We ran HSE06 on r2SCAN geometries on an O atom (of a hydroxyl; neighbours In at 2.22 Å (which has 4 O), In at 2.28 Å (5 O), In at 2.47 Å (6 O); H at 0.980 Å; 0.98 Å from the defect) at an O vacancy holding two H (charge +2; as one H on metal and a hydroxyl; the missing O was bonded to 4 In; nearest metals In at 2.0 Å, In at 2.1 Å, In at 2.7 Å, In at 2.8 Å and In at 3.8 Å) in amorphous In2O3 (remark: such values missed their lab check; a learned potential made the glass) and found that its ¹⁷O C_Q is -5.06 MHz and its EFG asymmetry parameter η is 0.83.